DFT results

Task: estimate the DFT-r2SCAN result for CaIr₂In₇ (space group I4/mmm, no. 139).
Answer: mean density of states in a window of roughly ±0.2 eV centred on EF 0.518 states/eV per atom

Experiment gives Al0.5In0.5N (alloy, wurtzite, P63mc) an optical gap of 2.56 eV (film, sputtered on sapphire, degenerate n-type 10^20-10^21 cm-3, Burstein-Moss shifted).
Task: estimate the MS2 result for AlInN₂ (space group P3m1, no. 156).
Answer: computed band gap Eg 0.99 eV

Q: What does DFT-r2SCAN give for the (001) facet of W₂Mo (space group Cmcm, no. 63) (6.7 Å thin film) (remark: doubtful)?
A: The mean density of states in a window of roughly ±0.2 eV centred on EF is 0.806 states/eV per atom.

Q: What does DFT-HSE06 give for MgBe₃Ge₄P₈ (space group C2, no. 5)?
A: The volume is 18.5 A^3/atom.

Task: estimate the DFT-PBEsol result for a neutral Cu interstitial in AuCuSn2 (space group P1) (24-atom cell, from the pure elements).
Answer: formation energy 0.19 eV

Q: What does DFT-PBEsol give for the (110) facet of AuSn₄Sb₃ (space group Pmn2₁, no. 31) (12.0 Å thin film)?
A: The electron affinity (EA) is 4.33 eV.

Q: What does PBE0@PBE give for a sheet of Ga2TeSe (space group P3m1) (3 layers) (remark: doubtful)?
A: The E_vac − E_VBM is 5.15 eV.

Task: estimate the HSE06+BSE result for tetragonal SiS2 (space group I-42d).
Answer: RI at 589 nm (incl. excitons) 2.514

Task: estimate the GW (G0W0@r2SCAN) result for I at the Cl position (site 1 of 3) in CsCaMnCl₆ (space group C2, no. 5) (substituted fraction x = 1/18) (remark: doubtful).
Answer: computed largest Eg near the Fermi energy 2.946 eV

Q: What does HISS give for the (110) facet of KCuH₂ (space group C2/m, no. 12) (16.6 Å thin film)?
A: The computed lowest direct bandgap is 3.093 eV.

Task: estimate the DFT-HSE06 result for a thin film exposing the (11-20) face of Ca₂LaAg₂Ge₂ (film thickness ~11 Å, plane indexed on the ordered lattice, Li replacing the outermost Ag atoms).
Answer: work function Φ 2.88 eV

Q: What does DFT-HSE06 give for the (110) facet of MgScZrIr (space group F-43m, no. 216) (14.1 Å thin film)?
A: The computed band gap Eg is 0.00 eV.

Q: What does SOGGA give for the (101) facet of Au₂Sn (space group I4/mmm, no. 139) (6.8 Å thin film)?
A: The mean density of states in a window of roughly ±0.2 eV centred on EF is 0.356 states/eV per atom.

Q: What does DFT-HSE06 give for F substituting for O in MnPbTeO6 (space group P312) (2.78% F) (remark: not the ground state)?
A: The unit cell dimension a is 5.107 Å, the c is 5.470 Å, the average distance from the dopant site to its 2 nearest neighbors is 2.163 Å and the change in cell volume per atom is 0.918 %.

Task: estimate the HSEsol result for the (110) facet of Mg₅Hf₃ (space group P4/mmm, no. 123) (6.6 Å thin film) (remark: doubtful: it includes the strain energy of another functional's geometry).
Answer: specific surface energy 1.31 J/m²

Task: estimate the DFT-HSE06 result for the (110) facet of CaZr₄Zn₅ (space group P4/mmm, no. 123) (7.1 Å thin film) (remark: doubtful: it includes the strain energy of another functional's geometry).
Answer: specific surface energy 1.49 J/m²